Computed values

Formula & Case & Theory & Pull-back force on Au at 252.41 fs [eV/Å] & Pull-back force on Au at 330.41 fs [eV/Å] \\
\hline
clean Au(111) surface & recoil ejection of Au from the surface, E_recoil = 4.587 eV, directed along the outward normal, on the topmost Au (9 Au–Au bonds to the slab), A_cell = 0.87 nm², T = 0 K, single run & r2SCAN molecular dynamics & 0.54 & 0.19 \\